Computed values

| formula | case | method | remark | result |
|---|---|---|---|---|
| amorphous InGaZnO_x (In/Ga/Zn molar ratio 1/4/1) | O atom (bonded to 2 Ga and 1 Zn; 3.78 Å from the defect) at interstitial H (charge -1; as H on metal; nearest metals In at 1.9 Å, In at 2.1 Å, Ga at 2.8 Å, In at 3.0 Å and Ga at 3.0 Å) | r2SCAN | not checked against measurements; a learned potential made the glass; usually not the lowest form at this charge; without the cell's charged background, about 0.2 eV higher per unit of positive charge; with the core hole its sign may differ | initial-state contribution to the O 1s binding energy shift from the average over O atoms in the defect-free film -0.32 eV; initial-state ΔBE(O 1s) vs. the same atom without the defect 0.22 eV |
| amorphous InGaZnO_x (In/Ga/Zn molar ratio 2/3/1) | O atom (bonded to 1 In and 2 Ga; to 1 In and 3 Ga without the defect; 3.96 Å from the defect) at interstitial H (charge +1; as a hydroxyl; nearest metals Ga at 2.4 Å, Ga at 2.6 Å, In at 2.7 Å, Ga at 2.8 Å and Ga at 3.0 Å) | r2SCAN | not checked against measurements; a learned potential made the glass; without the cell's charged background, about 0.2 eV higher per unit of positive charge; with the core hole its sign may differ | initial-state contribution to the O 1s binding energy shift from the average over O atoms in the defect-free film 0.52 eV; initial-state ΔBE(O 1s) vs. the same atom without the defect 0.04 eV |
| amorphous InGaZnO_x (In/Ga/Zn molar ratio 1/1/2) | O atom (bonded to 2 Ga and 1 Zn; 3.66 Å from the defect) at an O vacancy with one H 3.1 Å away (charge -1; as H on metal; the missing O was bonded to 2 Ga and 1 Zn; the metals nearest to the vacant site are In at 1.8 Å, Zn at 2.1 Å, Ga at 2.7 Å, In at 3.0 Å and Ga at 3.1 Å) | r2SCAN | not checked against measurements; a learned potential made the glass; it may ionize in a larger cell; metals trap two of the electrons, and in HSE06 such forms are almost never as stable as charge +1; without the cell's charged background, about 0.2 eV higher per unit of positive charge; with the core hole its sign may differ | initial-state contribution to the O 1s binding energy shift from the average over O atoms in the defect-free film -0.16 eV; initial-state ΔBE(O 1s) vs. the same atom without the defect -0.67 eV |
| Ga2O3 in the amorphous state | O atom (bonded to 3 Ga; 3.30 Å from the defect) at an O vacancy (charge 0; the missing O was bonded to 3 Ga; nearest metals Ga at 1.4 Å, Ga at 1.7 Å, Ga at 2.5 Å, Ga at 3.3 Å and Ga at 3.4 Å) | r2SCAN | not checked against measurements; a learned potential made the glass; with the core hole its sign may differ | initial-state contribution to the O 1s binding energy shift from the average over O atoms in the defect-free film 0.18 eV; initial-state ΔBE(O 1s) vs. the same atom without the defect -0.13 eV |
| melt-quenched amorphous InGaZnO4 (quench rate 270 K/ps) | O atom (bonded to 2 In and 2 Zn; 3.61 Å from the defect) at an O vacancy with one H 4.0 Å away (charge +1; as H on metal; the missing O was bonded to 1 In and 2 Zn; the metals nearest to the vacant site are Zn at 1.8 Å, In at 2.2 Å, Zn at 2.3 Å, In at 2.8 Å and Ga at 3.1 Å) | r2SCAN | not checked against measurements; a learned potential made the glass; includes a lasting rearrangement of the glass; without the cell's charged background, about 0.2 eV higher per unit of positive charge; with the core hole its sign may differ | initial-state contribution to the O 1s binding energy shift from the average over O atoms in the defect-free film 0.12 eV; initial-state ΔBE(O 1s) vs. the same atom without the defect 0.40 eV |
| amorphous InGaZnO_x (In/Ga/Zn molar ratio 3/1/2) | O atom (bonded to 3 In and 1 Zn; 3.92 Å from the defect) at an O vacancy holding two H (charge 0; as two H on metals; the missing O was bonded to 1 In and 2 Zn; nearest metals Zn at 2.0 Å, In at 2.0 Å, Zn at 2.3 Å, In at 3.2 Å and Ga at 3.5 Å) | r2SCAN | not checked against measurements; a learned potential made the glass; with the core hole its sign may differ | initial-state contribution to the O 1s binding energy shift from the average over O atoms in the defect-free film -0.37 eV; initial-state ΔBE(O 1s) vs. the same atom without the defect 0.03 eV |
| amorphous InGaZnO_x (In/Ga/Zn molar ratio 1/2/1) | O atom (neighbours Ga at 1.82 Å (which has 4 O), Ga at 1.85 Å (4 O), Zn at 1.97 Å (4 O)), pristine, quenched model 5 | r2SCAN | not checked against measurements; a learned potential made the glass | initial-state contribution to the O 1s binding energy shift from the average over O atoms in the defect-free film -0.17 eV |
| amorphous In-Ga-Zn oxide (In:Ga:Zn = 4:1:1) | O atom (bonded to 1 In and 2 Ga; 2.74 Å from the defect) at interstitial H (charge +1; as a hydroxyl; nearest metals Ga at 2.6 Å, In at 2.6 Å, In at 2.8 Å, In at 3.0 Å and In at 3.3 Å) | r2SCAN | not checked against measurements; a learned potential made the glass; the structure isn't a minimum in HSE06; includes a lasting rearrangement of the glass; without the cell's charged background, about 0.2 eV higher per unit of positive charge; with the core hole its sign may differ | initial-state contribution to the O 1s binding energy shift from the average over O atoms in the defect-free film 0.62 eV; initial-state ΔBE(O 1s) vs. the same atom without the defect 0.37 eV |
| amorphous InGaZnO_x (In/Ga/Zn molar ratio 10/1/1) | O atom (bonded to 3 In and 1 Ga; 3.28 Å from the defect) at an O vacancy (charge +2; the missing O was bonded to 4 In; nearest metals In at 2.3 Å, In at 2.5 Å, In at 2.5 Å, In at 3.1 Å and In at 3.6 Å) | r2SCAN | not checked against measurements; a learned potential made the glass; without the cell's charged background, about 0.2 eV higher per unit of positive charge; with the core hole its sign may differ | initial-state contribution to the O 1s binding energy shift from the average over O atoms in the defect-free film 0.38 eV; initial-state ΔBE(O 1s) vs. the same atom without the defect 0.03 eV |
| amorphous In-Ga-O with In:Ga = 2:1 | O atom (bonded to 2 In and 1 Ga; 3.03 Å from the defect) at interstitial H (charge +1; as a hydroxyl; nearest metals Ga at 2.4 Å, In at 2.6 Å, Ga at 2.8 Å, Ga at 2.9 Å and In at 3.0 Å) | r2SCAN | not checked against measurements; a learned potential made the glass; without the cell's charged background, about 0.2 eV higher per unit of positive charge; with the core hole its sign may differ | initial-state contribution to the O 1s binding energy shift from the average over O atoms in the defect-free film 0.25 eV; initial-state ΔBE(O 1s) vs. the same atom without the defect 0.05 eV |
| amorphous Ga-Zn-O with Ga:Zn = 2:1 | O atom (bonded to 3 Ga; to 2 Ga and 1 Zn without the defect; 1.71 Å from the defect) at interstitial H (charge -1; as a hydroxyl; nearest metals Ga at 2.4 Å, Ga at 2.4 Å, Ga at 2.6 Å, Ga at 2.9 Å and Ga at 3.0 Å) | r2SCAN | not checked against measurements; a learned potential made the glass; metals trap two of the electrons; includes a lasting rearrangement of the glass; without the cell's charged background, about 0.2 eV higher per unit of positive charge; with the core hole its sign may differ | initial-state contribution to the O 1s binding energy shift from the average over O atoms in the defect-free film -0.09 eV; initial-state ΔBE(O 1s) vs. the same atom without the defect -0.54 eV |
| amorphous In-Ga oxide (In:Ga = 3:1) | O atom (bonded to 1 In and 2 Ga; 3.63 Å from the defect) at interstitial H (charge -1; as a hydroxyl; nearest metals Ga at 2.3 Å, Ga at 2.4 Å, In at 2.8 Å, In at 3.0 Å and In at 3.1 Å) | r2SCAN | not checked against measurements; a learned potential made the glass; it may ionize in a larger cell; metals trap two of the electrons, and in HSE06 such forms are almost never as stable as charge +1; without the cell's charged background, about 0.2 eV higher per unit of positive charge; with the core hole its sign may differ | initial-state contribution to the O 1s binding energy shift from the average over O atoms in the defect-free film 0.47 eV; initial-state ΔBE(O 1s) vs. the same atom without the defect 0.02 eV |
| amorphous In-Ga-O with In:Ga = 1:5 | O atom (bonded to 1 In and 2 Ga; 3.13 Å from the defect) at an O vacancy holding one H (charge -1; as H on metal; the missing O was bonded to 1 In and 2 Ga; nearest metals Ga at 1.3 Å, Ga at 2.0 Å, In at 2.2 Å, Ga at 3.5 Å and Ga at 3.6 Å) | r2SCAN | not checked against measurements; a learned potential made the glass; metals trap two of the electrons, and in HSE06 such forms are almost never as stable as charge +1; without the cell's charged background, about 0.2 eV higher per unit of positive charge; with the core hole its sign may differ | initial-state contribution to the O 1s binding energy shift from the average over O atoms in the defect-free film -0.30 eV; initial-state ΔBE(O 1s) vs. the same atom without the defect -0.04 eV |
| amorphous InGaZnO_x (In/Ga/Zn molar ratio 3/2/1) | interstitial H (charge -1; with two electrons trapped on metals) | r2SCAN | not checked against measurements; a learned potential made the glass; without the cell's charged background, about 0.2 eV higher per unit of positive charge; with the core hole its sign may differ; most sites may ionize in a larger cell; some sites aren't minima in HSE06; some sites include a lasting rearrangement of the glass; most sites are probably less stable than at charge +1 | initial-state O 1s core-level shift (CLS) in binding energy versus the same atoms in the pristine host, averaged first over non-OH O within a 4 Å radius of the defect and then over 32 defect sites -0.06 eV; initial-state ΔEB(O 1s) (mean for non-hydroxyl O within 4 Å of the defect, referenced to the same atoms in the defect-free cell, lowest of 32 sites) -0.24 eV; initial-state O 1s core-level shift (CLS) in binding energy, averaged over non-OH O within a 4 Å radius of the defect versus the same atoms in the pristine host, highest among 32 defect sites 0.16 eV |
| amorphous Ga-Zn oxide (Ga:Zn = 1:1) | O atom (bonded to 2 Ga and 1 Zn; 3.68 Å from the defect) at an O vacancy holding two H (charge 0; as two H on metals; the missing O was bonded to 2 Ga and 1 Zn; nearest metals Ga at 1.7 Å, Ga at 2.9 Å, Ga at 3.1 Å, Zn at 3.6 Å and Ga at 3.7 Å) | r2SCAN | not checked against measurements; a learned potential made the glass; includes a lasting rearrangement of the glass; with the core hole its sign may differ | initial-state contribution to the O 1s binding energy shift from the average over O atoms in the defect-free film 0.29 eV; initial-state ΔBE(O 1s) vs. the same atom without the defect 0.19 eV |
| amorphous InGaZnO_x (In/Ga/Zn molar ratio 3/1/1) | O atom (bonded to 3 In and 1 Zn; 2.82 Å from the defect) at an O vacancy (charge 0; the missing O was bonded to 2 In and 2 Zn; nearest metals In at 1.6 Å, In at 1.8 Å, Zn at 2.3 Å, Zn at 2.5 Å and Zn at 3.2 Å) | r2SCAN | not checked against measurements; a learned potential made the glass; includes a lasting rearrangement of the glass; with the core hole its sign may differ | initial-state contribution to the O 1s binding energy shift from the average over O atoms in the defect-free film 0.41 eV; initial-state ΔBE(O 1s) vs. the same atom without the defect 0.27 eV |